Simulation summary

With PET-OMat-S (machine-learned potential), we obtain for CoNi2Al3 (100) (Cmmm, No. 65) (film thickness 8.1 Å) an E_surf of 1.63 J/m².
Calculations on the (0001) surface of C40 TaSi2 (P6422) (8.7 Å film) with vdW-DF2 (remark: doubtful: it includes the strain energy of another functional's geometry) yield an E_surf of 1.88 J/m².
With SevenNet-0 (machine-learned potential), we obtain for WAlN2 (11-20) (P3m1, No. 156) (film thickness 7.5 Å) an E_surf of 1.02 J/m².
Calculations on ordered InAs0.6Sb0.4 (100) (Imm2, No. 44) (film thickness 9.0 Å) with revPBE (remark: doubtful: it includes the strain energy of another functional's geometry) yield an E_surf of 0.31 J/m².
Calculations on Ba2ScCAs (11-20) (P-6m2, No. 187) (film thickness 4.2 Å) with PET-OMat-S (machine-learned potential) yield an E_surf of 0.26 J/m².
With DFT (PBE), we obtain for the (001) surface of C49 TiSi2 (Cmcm) (7.1 Å film) (remark: doubtful: it includes the strain energy of another functional's geometry) an E_surf of 1.60 J/m².
With MACE-MPA-0 (machine-learned potential), we obtain for LuY (10-10) (R-3m, No. 166) (film thickness 5.0 Å) an E_surf of 0.89 J/m².
Calculations on WC-type NbN (11-20) (film thickness 5.9 Å) with DFT (PBE) (remark: doubtful: it includes the strain energy of another functional's geometry) yield an E_surf of 3.00 J/m².
Calculations on RuIr (11-20) (R-3m, No. 166) (film thickness 8.1 Å) with DFT-LDA (remark: doubtful: it includes the strain energy of another functional's geometry) yield an E_surf of 3.83 J/m².
Calculations on the (11-20) surface of LiCuCl2 (P3m1) (7.8 Å film) with r2SCAN meta-GGA (remark: doubtful: it includes the strain energy of another functional's geometry) yield an E_surf of 0.18 J/m².
With EAM (force field), we obtain for Ru (111) (Fm-3m, No. 225) (film thickness 19.6 Å) an E_surf of 2.67 J/m².
With DFT (PBE), we obtain for LaPtGe (110) (I41md, No. 109) (film thickness 6.1 Å) an E_surf of 0.97 J/m².